{"compound": "Ga4BP5", "space_group": "R3m", "method": "r²SCAN+D3(BJ)", "formation energy [eV/atom]": -0.4}
{"compound": "Sr2CaRhS6", "space_group": "P21/c", "method": "SCAN+rVV10", "remark": "doubtful: it includes the strain energy of another functional's geometry", "formation energy [eV/atom]": -1.5}
{"compound": "Nb6AgPd3", "space_group": "Amm2", "method": "LDA", "remark": "doubtful: it includes the strain energy of another functional's geometry", "formation energy [eV/atom]": -0.2}
{"compound": "RhPtAgAl", "space_group": "F-43m", "method": "PET-OMat-S (machine-learned potential)", "formation energy [eV/atom]": -0.3}